| Compound | Method | Remark | Result |
|---|---|---|---|
| Pm-3m FeCo(110) on Pnma SrRuO3(100) | r2SCAN+rVV10 | - | ideal work of separation (W_sep) 2.59 J/m²; minimum distance across the interface d_min 1.91 Å; work function of FeCo minus that of SrRuO3 0.142 eV |
| Al (100)/LaS (100) stack | r2SCAN+rVV10 | - | ideal work of separation (W_sep) 1.39 J/m²; minimum distance across the interface d_min 2.56 Å; work function of Al minus that of LaS 2.27 eV |
| I41/amd Sn(110) on P42/mnm Ti2N(110), fit 2 | r2SCAN+rVV10 | - | ideal work of separation (W_sep) 3.47 J/m²; minimum distance across the interface d_min 2.80 Å; work function of Sn minus that of Ti2N 0.878 eV |
| I4/mmm NbPd3(112) on P63/mmc Mg(10-11), fit 3 | r2SCAN+rVV10 | - | ideal work of separation (W_sep) 2.84 J/m²; minimum distance across the interface d_min 2.57 Å; work function of NbPd3 minus that of Mg 1.00 eV |
| P31c Si3N4(10-10) on Fm-3m Rb2O(110) | r2SCAN+rVV10 | - | ideal work of separation (W_sep) 2.37 J/m²; minimum distance across the interface d_min 1.59 Å; interfacial dipole shift 2.96 eV |
| BeTe (111)B/rhombohedral Al2O3 (0001) stack | r2SCAN+rVV10 | - | ideal work of separation (W_sep) 1.81 J/m²; minimum distance across the interface d_min 1.63 Å; interfacial dipole shift 0.894 eV |
| K2PtS2 (001)/ZnF2 (100) stack | r2SCAN+rVV10 | - | ideal work of separation (W_sep) 0.400 J/m²; minimum distance across the interface d_min 2.64 Å; interfacial dipole shift -2.67 eV |
| ScS (100)/CaZn2As2 (0001) stack | r2SCAN+rVV10 | this method failed a lab check: work of separation | ideal work of separation (W_sep) 0.832 J/m² |
| ThNi2 (10-11)/SiC (110) (F-43m) stack | r2SCAN+rVV10 | this method failed a lab check: work of separation | ideal work of separation (W_sep) 3.24 J/m² |
| Cr3C2 (001)/Cu (111) stack, coincidence cell 4 | r2SCAN+rVV10 | - | ideal work of separation (W_sep) 3.62 J/m²; minimum distance across the interface d_min 2.25 Å; work function of Cr3C2 minus that of Cu -0.194 eV |
| R-3m Ca2PI(0001) on P63/mmc BN(0001) | r2SCAN+rVV10 | - | ideal work of separation (W_sep) 0.160 J/m²; minimum distance across the interface d_min 3.76 Å; interfacial dipole shift 0.0914 eV |
| P63/mcm Zr5Ge3(10-10) on Fddd Ag2SO4(011) | r2SCAN+rVV10 | this method failed a lab check: work of separation | ideal work of separation (W_sep) 2.55 J/m² |
| P6/mmm MgB2(10-11) on Fm-3m YP(100) | r2SCAN+rVV10 | - | ideal work of separation (W_sep) 1.57 J/m²; minimum distance across the interface d_min 2.03 Å; work function of MgB2 minus that of YP -0.419 eV |
| F-43m GaP(110) on C2/m Sc2Si2O7(110), fit 2 | r2SCAN+rVV10 | - | ideal work of separation (W_sep) 0.620 J/m²; minimum distance across the interface d_min 2.01 Å; interfacial dipole shift 0.509 eV |
| F-43m BeS(111)B on R-3 CrI3(0001) | r2SCAN+rVV10 | - | ideal work of separation (W_sep) 0.319 J/m²; minimum distance across the interface d_min 2.67 Å; interfacial dipole shift 0.994 eV |
| Co (0001) bonded to fluorite-structured CaF2 (110) | r2SCAN+rVV10 | this method failed a lab check: a work of adhesion's change between two substrates | separation work 0.530 J/m²; min(W_sep, 2γ_metal) 0.530 J/m²; wetting angle θ 142 degrees |